Calculations on the (11-20) surface of Ti2Ge (space group P63/mmc) (13.4 Å film) with r2SCAN-L yield a workfunction of 4.19 eV.

With optPBE-vdW, we obtain for L11 AuCu a density of states within about 0.4 eV of the Fermi energy of 0.308 states/eV per atom.

Calculations on a Ca-on-Sr substitution in SrAuSi (space group P-3m1) (1 in 18) with r²SCAN yield a density of states within about 0.4 eV of the Fermi energy of 0.592 states/eV per atom.

Calculations on a freestanding sheet of Ta3WSe8 (space group Cm) (1 layer) with WC yield a workfunction of 5.36 eV.

Calculations on Mg2Y3 (space group P4/mmm) with PET-MAD-S 1.6 (machine-learned potential) yield a lowest zone-center optical phonon frequency (negative if imaginary) of 52.23 cm-1.

Calculations on Ga6Al2P4SbAs3 (space group Cm) with PET-OMat-S (machine-learned potential) yield a polycrystalline longitudinal sound velocity of 5.279 km/s, an isotropic aggregate VS of 3.087 km/s and a θD from elastic constants of 358.7 K.

Calculations on the (100) RbCaCl3 surface (space group P4/mbm) (11.0 Å film) with LAK yield an IP of 7.47 eV.

With r²SCAN, we obtain for S substituting for P (site 3 of 3) in In7NP6 (space group Cm) (1 in 12) an a-axis lattice constant of 7.084 Å, a length of lattice vector b of 28.64 Å, a c-axis length of 4.104 Å, a ⟨d⟩ from the doped site to its 4 NNs of 2.656 Å and a volumetric strain based on volume per atom of 0.815 %.

Calculations on the (100) BaRhGe3 surface (space group I4mm) (11.3 Å film) with mBEEF (remark: doubtful: it includes the strain energy of another functional's geometry) yield a γ_surf of 0.79 J/m².

Calculations on Ti3V2Al (space group Cmmm) with vdW-DF2 yield a ΔHf of -0.09 eV per atom.

Calculations on a neutral Se-site vacancy (site 1 of 2) in a sheet of ReSeTe (36-atom cell) with r2SCAN+D3(BJ) yield an IP of 4.78 eV.

Calculations on a neutral Ru vacancy (next to 12 Ru) in Ru3Co (space group P-6m2) (36-atom cell, Co-rich) with HSE (remark: doubtful: it includes the strain energy of another functional's geometry) yield a defect formation energy of 1.67 eV.

Calculations on the (110) surface of Sn2Zr3Se8 (space group C2/m) (20.0 Å film) with HSE yield a γ_surf of 0.35 J/m².

Calculations on Ti substituting for Nb in TaNb (space group Fd-3m) (1 in 16) with HSE12s yield a density of states within about 0.4 eV of the Fermi energy of 1.208 states/eV per atom.

Calculations on LiLaSn2 (space group Cmcm) with vdW-DF-cx yield a density of states within about 0.4 eV of the Fermi energy of 0.305 states/eV per atom.

With HSE, we obtain for Al substituting for Mg in Mg2In9Sn (space group P4/mmm) (1 in 4) a substitutional energy of 0.74 eV.